{"formula": "Sr2MgZn3Ga4", "sg": "P-4m2", "xc": "DFT (r2SCAN)", "dip position in the reflection spectrum [nm]": 600, "reflectivity at the dip [%]": 48}
{"formula": "Ca₂RhGa", "sg": "#160", "xc": "r²SCAN+rVV10", "dip position in the reflection spectrum [nm]": 540, "reflectivity at the dip [%]": 47}
{"formula": "Ca₄ScTa₃N₈", "sg": "#166", "xc": "DFT (r2SCAN)", "dip position in the reflection spectrum [nm]": 720, "reflectivity at the dip [%]": 4}
{"formula": "TaPd₂Zn", "sg": "#123", "xc": "DFT (r2SCAN)", "dip position in the reflection spectrum [nm]": 390, "reflectivity at the dip [%]": 41}
{"formula": "Sc₂NiAs₂", "sg": "#194", "xc": "DFT (r2SCAN)", "dip position in the reflection spectrum [nm]": 650, "reflectivity at the dip [%]": 40}
{"formula": "MoSnSb", "sg": "#70", "xc": "DFT (r2SCAN)", "dip position in the reflection spectrum [nm]": 720, "reflectivity at the dip [%]": 45}
{"formula": "LaRhCu", "sg": "P-6m2", "xc": "DFT (r2SCAN)", "dip position in the reflection spectrum [nm]": 430, "reflectivity at the dip [%]": 50}
{"formula": "Sc₄RhAg", "sg": "#216", "xc": "DFT (r2SCAN)", "dip position in the reflection spectrum [nm]": 430, "reflectivity at the dip [%]": 46}
{"formula": "CaAgAu", "sg": "#12", "xc": "DFT (r2SCAN)", "dip position in the reflection spectrum [nm]": 740, "reflectivity at the dip [%]": 52}
{"formula": "Sc₃RuRh₂", "sg": "#123", "xc": "DFT (r2SCAN)", "dip position in the reflection spectrum [nm]": 480, "reflectivity at the dip [%]": 35}
{"formula": "Zr3Al3Si2", "sg": "P-62m", "xc": "DFT (r2SCAN)", "dip position in the reflection spectrum [nm]": 490, "reflectivity at the dip [%]": 46}
{"formula": "Sc₂MnGeC", "sg": "#123", "xc": "DFT (r2SCAN)", "dip position in the reflection spectrum [nm]": 580, "reflectivity at the dip [%]": 43}